Computed values

According to r2SCAN-D4/SMD//B3LYP-D4, the aqueous cleavage of the Si-O bond of Si(CH3)(OCH3)(CH2OC(O)(C(CH3)(=CH2)))-OCH3 by OH⁻ (extra explicit waters: 3, etchant: 1 M, mechanism: associative) (remark: this method missed its lab check) has a ΔG‡ at 25 °C (maximum rise in G from the reactants or any prior minimum) of 54.0 kJ/mol and a log10 of the per-bond transition state theory rate in s⁻¹ at 25 °C in 1 M etchant of 3.3.

According to ωB97M-V/C-PCM//B3LYP-D4, the aqueous cleavage of the Sb-O bond of Sb(OH)2-OSb(OH)2 (a cluster model of the native oxide of a III-V compound of Sb) by OH⁻ (microsolvated by 3 extra waters, 1 mol/L etchant, associative route, not the most favorable path found) (remark: this method missed its lab check) has a ΔG‡ at 25 °C (maximum rise in G from the reactants or any prior minimum) of 27.1 kJ/mol.

According to PBE0-D3(BJ)/SMD//B3LYP-D4, the aqueous cleavage of the Ti-O bond of Ti(OH)3-OSi(OH)3 (a cluster model of a silicate of Ti) by HF2⁻ (3 further explicit waters, etchant at 1 mol/L, an alternative to the lowest path found, a path on which the metal first binds the new group) (remark: this method missed its lab check; the metal has fewer neighbors than in many solids, so may react far more easily than its film; the metal may hold too few waters; ωB97M-V's barriers on metals are below measured ones; forms with a further bridge, which can be much lower, were left out) has a ΔG‡ at 25 °C (maximum rise in G from the reactants or any prior minimum) of 49.8 kJ/mol.

According to ωB97M-V/C-PCM//B3LYP-D4, Si-N bond scission by aqueous HF in Si(NHSiH3)(NH2)2-NH2 (a model cluster for Si3N4) (microsolvated by 3 extra waters, 1 mol/L etchant, associative route, not the most favorable path found) (remark: this method missed its lab check; ωB97M-V's Si-N barriers are far below those from measured etch rates) has a ΔG‡ at 25 °C (maximum rise in G from the reactants or any prior minimum) of 24.4 kJ/mol.

At the DLPNO-CCSD(T)/CBS//B3LYP-D4 plus ωB97M-V/SMD solvation level, aqueous-phase silicon–nitrogen bond cleavage by HF with participation of H3O⁺ in hydrogen-rich nitride or polysilazane modeled as the SiH3–NHSiH3 cluster (3 more waters included explicitly, 1 mol dm⁻³ etchant with its components already associated, proceeds associatively, not by the lowest path found) (remark: this method missed its lab check; rough, as a constrained structure stands in for a saddle; ωB97M-V's Si-N barriers are far below those from measured etch rates) shows a ΔG‡ at 25 °C (maximum rise in G from the reactants or any prior minimum) of 22.9 kJ/mol.

At the ωB97M-V/C-PCM//B3LYP-D4 level, the aqueous cleavage of the B-O bond of [B(OH)F2-OSiH3]⁻ (a cluster model of borosilicate glass) by water (3 further explicit waters, in pure water, dissociative path) (remark: this method missed its lab check; rough, as its top isn't a saddle) shows a ΔG‡ at 25 °C (maximum rise in G from the reactants or any prior minimum) of 104.8 kJ/mol and a log10 of the reaction rate per bond in 1/s from the Eyring equation for pure water at 25 °C of -5.6.

At the PBE0-D3(BJ)/SMD//B3LYP-D4 level, Si(OH)3–OSiH3 + H2O (aqueous Si–O cleavage, SiO2 cluster model) (pure water, 6 explicit water molecules added, via the associative pathway) (remark: this method missed its lab check) shows a ΔG‡ at 25 °C (maximum rise in G from the reactants or any prior minimum) of 72.2 kJ/mol and a log10 of the reaction rate per bond in 1/s from the Eyring equation for pure water at 25 °C of 0.1.

At the LC-ωPBE-D3(BJ)/SMD//B3LYP-D4 level, the aqueous cleavage of the Ga-N bond of GaCl2(H2O)-NH2 (a cluster model of GaN) by HF (3 further explicit waters, etchant at 1 mol/L, a path on which the metal first binds the new group) (remark: this method missed its lab check; the metal has fewer neighbors than in many solids, so may react far more easily than its film; the metal may hold too few waters; ωB97M-V's barriers on metals are below measured ones) shows a ΔG‡ at 25 °C (maximum rise in G from the reactants or any prior minimum) of 55.0 kJ/mol and a log10 of the per-bond transition state theory rate in s⁻¹ at 25 °C in 1 M etchant of 3.2.

According to ωB97M-V/C-PCM//B3LYP-D4, the aqueous cleavage of the Ge-O bond of Ge(OH)2F-OSiH3 (a cluster model of SiGe's oxide) by H2O2 (keeping its O-O bond) (3 further explicit waters, etchant at 1 mol/L, associative path) (remark: this method missed its lab check) has a ΔG‡ at 25 °C (maximum rise in G from the reactants or any prior minimum) of 45.2 kJ/mol and a log10 of the per-bond transition state theory rate in s⁻¹ at 25 °C in 1 M etchant of 4.9.

According to PBE0-D3(BJ)/SMD//B3LYP-D4, Si–Si bond scission by OH⁻ in water for the silicon model cluster SiH(SiH3)F–SiH3 (microsolvated by 3 extra waters, 1 mol/L etchant, associative route, not the most favorable path found) (remark: this method missed its lab check) has a ΔG‡ at 25 °C (maximum rise in G from the reactants or any prior minimum) of 38.4 kJ/mol.

At the ωB97M-V/C-PCM//B3LYP-D4 level, B–O bond breaking by OH⁻(aq) in the B(OH)2-OSi(OH)3 cluster model of borosilicate glass (extra explicit waters: 3, etchant: 1 M, mechanism: associative) (remark: this method missed its lab check) shows a ΔG‡ at 25 °C (maximum rise in G from the reactants or any prior minimum) of 46.2 kJ/mol and a log10 of the per-bond transition state theory rate in s⁻¹ at 25 °C in 1 M etchant of 4.7.

At the LC-ωPBE-D3(BJ)/SMD//B3LYP-D4 level, the aqueous cleavage of the Si-O bond of SiF3-OSi(OSiH3)3 (a cluster model of SiO2) by HF2⁻ (3 further explicit waters, etchant at 1 mol/L, associative path) (remark: this method missed its lab check; rough, as its top isn't a saddle) shows a ΔG‡ at 25 °C (maximum rise in G from the reactants or any prior minimum) of 30.6 kJ/mol and a log10 of the per-bond transition state theory rate in s⁻¹ at 25 °C in 1 M etchant of 7.4.

At the ωB97M-V/C-PCM//B3LYP-D4 level, the aqueous cleavage of the Si-O bond of Si(OH)2-O in the ring Si(OH)2O(Si(OH)2O) (a cluster model of strained SiO2) by HF with H3O⁺ (3 further explicit waters, etchant at 1 mol/L, its parts already together, an alternative to the lowest path found, associative path) (remark: this method missed its lab check) shows a ΔG‡ at 25 °C (maximum rise in G from the reactants or any prior minimum) of 36.5 kJ/mol.

According to PBE0-D3(BJ)/SMD//B3LYP-D4, Si-C bond breaking by acid hydrolysis (H3O⁺, aqueous) in the Si(OSiH3)(OH)2-CH3 cluster model of a low-dielectric-constant organosilicate (with 3 extra water molecules treated explicitly, 1 mol L⁻¹ etchant, via a dissociative pathway) (remark: this method missed its lab check; probably too high, as the hydronium must stay beside the bond) has a ΔG‡ at 25 °C (maximum rise in G from the reactants or any prior minimum) of 168.3 kJ/mol and a log10 of the per-bond transition state theory rate in s⁻¹ at 25 °C in 1 M etchant of -16.7.

According to ωB97M-V/SMD//B3LYP-D4, NH3-assisted hydrolysis of the Si–Ge bond in the SiGe cluster model Si(GeH3)(OH)2-GeH3 in aqueous solution (microsolvated by 3 extra waters, 1 mol/L etchant, associative route, not the most favorable path found) (remark: this method missed its lab check; ωB97M-V's barriers for Ge and SiGe are far above those from measured etch rates) has a ΔG‡ at 25 °C (maximum rise in G from the reactants or any prior minimum) of 61.5 kJ/mol.

At the ωB97M-V/SMD//B3LYP-D4 level, the aqueous cleavage of the Si-O bond of Si(OH)2-O in the ring Si(OH)2O(SiH2O)3 (a cluster model of SiO2) by water (3 further explicit waters, in pure water, associative path) (remark: this method missed its lab check) shows a ΔG‡ at 25 °C (maximum rise in G from the reactants or any prior minimum) of 87.1 kJ/mol and a log10 of the reaction rate per bond in 1/s from the Eyring equation for pure water at 25 °C of -2.5.

At the PBE0-D3(BJ)/SMD//B3LYP-D4 level, H3PO4-assisted hydrolysis of the Si–N bond in the SiCN cluster model Si(CH2SiH3)(OH)2-NHSiH3 in aqueous solution (extra explicit waters: 3, etchant: 1 M, mechanism: associative) (remark: this method missed its lab check; ωB97M-V's Si-N barriers are far below those from measured etch rates) shows a ΔG‡ at 25 °C (maximum rise in G from the reactants or any prior minimum) of 43.8 kJ/mol and a log10 of the per-bond transition state theory rate in s⁻¹ at 25 °C in 1 M etchant of 5.1.

According to DLPNO-CCSD(T)/CBS//B3LYP-D4 plus ωB97M-V/SMD solvation, the aqueous cleavage of the Si-Cl bond of SiH3-Cl by acid hydrolysis with H3O⁺ (3 further explicit waters, etchant at 1 mol/L, associative path) (remark: this method missed its lab check; probably too high, as the hydronium must stay beside the bond) has a ΔG‡ at 25 °C (maximum rise in G from the reactants or any prior minimum) of 73.0 kJ/mol and a log10 of the per-bond transition state theory rate in s⁻¹ at 25 °C in 1 M etchant of 0.0.

According to ωB97M-V/C-PCM//B3LYP-D4, the oxidation by aqueous H2O2 of the Si–Si bond in silicon modeled as a Si(OH)2F–SiH3 cluster (1 M etchant, +3 explicit H2O, multi-step oxidation) (remark: this method missed its lab check) has a ΔG‡ at 25 °C (maximum rise in G from the reactants or any prior minimum) of 87.7 kJ/mol and a log10 of the per-bond transition state theory rate in s⁻¹ at 25 °C in 1 M etchant of -2.6.

According to PBE0-D3(BJ)/SMD//B3LYP-D4, Si-N bond scission by aqueous NH3 in Si(OH)3-NHSiH3 (a model cluster for Si3N4) (microsolvated by 3 extra waters, 1 mol/L etchant, associative route, not the most favorable path found) (remark: this method missed its lab check; ωB97M-V's Si-N barriers are far below those from measured etch rates) has a ΔG‡ at 25 °C (maximum rise in G from the reactants or any prior minimum) of 83.6 kJ/mol.

At the ωB97M-V/SMD//B3LYP-D4 level, HCl attack on Ga(OH)2(H2O)–OZn(OH)(H2O)2 with rupture of the Ga–O bond in aqueous solution (molecular model of indium, gallium, zinc or tin oxides such as IGZO or ITO) (via initial addition of the incoming ligand to the metal, 1 M etchant as a preformed complex, 3 added explicit waters) (remark: this method missed its lab check; the metal has fewer neighbors than in many solids, so may react far more easily than its film; the metal may hold too few waters; ωB97M-V's barriers on metals are below measured ones; forms with a further bridge, which can be much lower, were left out) shows a ΔG‡ at 25 °C (maximum rise in G from the reactants or any prior minimum) of 37.7 kJ/mol and a per-bond log10 TST rate (rate in s⁻¹) for 1 M preassociated etchant at T = 25 °C of 6.2.

According to LC-ωPBE-D3(BJ)/SMD//B3LYP-D4, Si(NH2)3–CH2SiH3 + H2O (aqueous Si–C cleavage, SiCN cluster model) (pure water, 3 explicit water molecules added, via the associative pathway) (remark: this method missed its lab check; probably overstates the barrier, as another protonated group would leave first) has a ΔG‡(25 °C, largest rise from reactants or any earlier minimum, incl. off-path) of 144.0 kJ/mol and a log10 of the reaction rate per bond in 1/s from the Eyring equation for pure water at 25 °C of -12.4.

According to ωB97M-V/C-PCM//B3LYP-D4, Ge-Ge bond cleavage in Ge(GeH3)2(OH)-GeH3 (a cluster model of germanium) by OH⁻ in aqueous solution (extra explicit waters: 3, etchant: 1 M, mechanism: associative) (remark: this method missed its lab check; ωB97M-V's barriers for Ge and SiGe are far above those from measured etch rates) has a ΔG‡ at 25 °C (maximum rise in G from the reactants or any prior minimum) of 75.9 kJ/mol and a log10 of the per-bond transition state theory rate in s⁻¹ at 25 °C in 1 M etchant of -0.5.

According to ωB97M-V/C-PCM//B3LYP-D4, the aqueous cleavage of the Si-C bond of Si(OSiH3)3-CH3 (a cluster model of a low-k organosilicate) by OH⁻ with N(CH3)4⁺ (3 further explicit waters, etchant at 1 mol/L, its parts already together, associative path) (remark: this method missed its lab check) has a ΔG‡ at 25 °C (maximum rise in G from the reactants or any prior minimum) of 117.8 kJ/mol and a per-bond log10 TST rate (rate in s⁻¹) for 1 M preassociated etchant at T = 25 °C of -7.8.

According to ωB97M-V/C-PCM//B3LYP-D4, Si–N bond cleavage by H2O, aided by H2PO4⁻(aq), in the Si(NH2)3-NH2 cluster model of silicon nitride (extra explicit waters: 3, etchant: 1 M, mechanism: associative) (remark: this method missed its lab check; ωB97M-V's Si-N barriers are far below those from measured etch rates) has a ΔG‡(25 °C, largest rise from reactants or any earlier minimum, incl. off-path) of 66.3 kJ/mol and a log10 of the per-bond transition state theory rate in s⁻¹ at 25 °C in 1 M etchant of 1.2.

According to PBE0-D3(BJ)/SMD//B3LYP-D4, the cleavage of the Si–O bond by HF in water for the Si(OH)2F-OSiH3 cluster model of SiO2 (extra explicit waters: 3, etchant: 1 M, mechanism: associative) (remark: this method missed its lab check) has a ΔG‡ at 25 °C (maximum rise in G from the reactants or any prior minimum) of 45.0 kJ/mol and a log10 of the per-bond transition state theory rate in s⁻¹ at 25 °C in 1 M etchant of 4.9.

According to r2SCAN-D4/SMD//B3LYP-D4, the aqueous cleavage of the Si-C bond of Si(OH)3-CH(SiH3)2 (a cluster model of SiC or SiCO) by F⁻ (3 further explicit waters, etchant at 1 mol/L, associative path) (remark: this method missed its lab check) has a ΔG‡ at 25 °C (maximum rise in G from the reactants or any prior minimum) of 96.7 kJ/mol and a log10 of the per-bond transition state theory rate in s⁻¹ at 25 °C in 1 M etchant of -4.1.

According to ωB97M-V/C-PCM//B3LYP-D4, the aqueous hydrolysis of the Si-N bond of Si(NHSiH3)2F-NHSiH3 (Si3N4 cluster model) assisted by ethylenediamine (EDA) (extra explicit waters: 3, etchant: 1 M, mechanism: associative) (remark: this method missed its lab check; ωB97M-V's Si-N barriers are far below those from measured etch rates) has a ΔG‡ at 25 °C (maximum rise in G from the reactants or any prior minimum) of 48.0 kJ/mol and a log10 of the per-bond transition state theory rate in s⁻¹ at 25 °C in 1 M etchant of 4.4.

At the r2SCAN-D4/SMD//B3LYP-D4 level, the cleavage of the Si–O bond by aqueous F⁻ in the Si(OH)2F-OSiH3 cluster model of SiO2 (extra explicit waters: 3, etchant: 1 M, mechanism: associative) (remark: this method missed its lab check) shows a ΔG‡ at 25 °C (maximum rise in G from the reactants or any prior minimum) of 48.8 kJ/mol and a log10 of the per-bond transition state theory rate in s⁻¹ at 25 °C in 1 M etchant of 4.2.

At the LC-ωPBE-D3(BJ)/SMD//B3LYP-D4 level, the wet-etch step in which aqueous OH⁻ cleaves the Ge-H bond of the Ge cluster model GeH(GeH3)2-H (no further explicit waters, etchant at 1 mol/L, direct path with no adduct) (remark: this method missed its lab check; rough, as its top isn't a saddle; with so few waters the separated reactants lie too high, so the etchant seems too reactive; ωB97M-V's barriers for Ge and SiGe are far above those from measured etch rates) shows a ΔG‡ at 25 °C (maximum rise in G from the reactants or any prior minimum) of 85.7 kJ/mol and a log10 of the per-bond transition state theory rate in s⁻¹ at 25 °C in 1 M etchant of -2.2.

At the r2SCAN-D4/SMD//B3LYP-D4 level, the aqueous cleavage of the Ga-O bond of Ga(OH)2(H2O)-OZn(OH)(H2O)2 (a cluster model of an oxide of In, Ga, Zn or Sn, such as IGZO or ITO) by F⁻ (1 M etchant, 3 more waters treated explicitly, bond from the metal to the incoming group forms first) (remark: this method missed its lab check; the metal has fewer neighbors than in many solids, so may react far more easily than its film; the metal may hold too few waters; ωB97M-V's barriers on metals are below measured ones; forms with a further bridge, which can be much lower, were left out) shows a ΔG‡ at 25 °C (maximum rise in G from the reactants or any prior minimum) of 25.9 kJ/mol and a log10 of the per-bond transition state theory rate in s⁻¹ at 25 °C in 1 M etchant of 8.3.

According to LC-ωPBE-D3(BJ)/SMD//B3LYP-D4, the aqueous cleavage of the Si-O bond of SiH(OH)2-OSiH3 (a cluster model of hydrogen silsesquioxane) by H3PO4 (3 further explicit waters, etchant at 1 mol/L, an alternative to the lowest path found, associative path) (remark: this method missed its lab check) has a ΔG‡ at 25 °C (maximum rise in G from the reactants or any prior minimum) of 69.2 kJ/mol.